crystal  case  theory  remark  energy of the segregated solute minus that of the solute at an interstitial site in bulk CuAl2 [eV]
interstitial F at the coincidence interface of Al-terminated θ-CuAl2(001) with two sheets of graphene  most stable interstitial site, one solute atom per 1.08 nm², matched at 3:20 surface cells, rotated by 15°, graphene strained by 3.5% and -0.4%  r2SCAN+rVV10  not checked against measurements; an idealized interface, with no sites tried inside the graphene  -1.35